Simulation summary

With r2SCAN+rVV10, we obtain for P-3m1 TiS2(0001) on top of Fm-3m RbBr(100) a work of separation of 0.240 J/m², a shortest distance across of 3.41 Å and an interface dipole of 0.523 eV. Calculations on Im-3m Ra(100) on top of Fm-3m CdO(100) with r2SCAN+rVV10 yield a shortest distance across of 2.72 Å and an interface dipole of -1.14 eV. With r2SCAN+rVV10, we obtain for P63/mmc LaSeF(10-10) on top of F-43m AlAs(110) a work of separation of 0.690 J/m², a shortest distance across of 1.73 Å and an interface dipole of -1.28 eV. With r2SCAN+rVV10 with HSE06 band edges, we obtain for C2/m As2Te3(100) on Fm-3m AgBr(100) a valence offset (film less substrate) of 0.602 eV and a conduction offset (film less substrate) of -0.677 eV. Calculations on R-3m B6As(10-11) on Fd-3m C(110) with r2SCAN+rVV10 with HSE06 band edges yield a valence offset (film less substrate) of -0.724 eV and a conduction offset (film less substrate) of -2.64 eV. With HSE06 + SOC, we obtain for the In0.1875Al0.625Ga0.1875N/GaN heterojunction, strained to Al0.3125Ga0.6875N (0001) (remark: this method failed a lab check: barrier for holes) a hole barrier from the first layer into the second of -0.257 eV. Calculations on P63/mmc Pt2B(0001) on top of P63/mmc WS2(0001) with r2SCAN+rVV10 (remark: this method failed a lab check: work of separation) yield a work of separation of 0.682 J/m². Calculations on Fm-3m MgSe(100) deposited on I-42d CuGaS2(110) with r2SCAN+rVV10 with HSE06 band edges yield a valence offset (film less substrate) of -0.791 eV and a conduction offset (film less substrate) of -0.438 eV.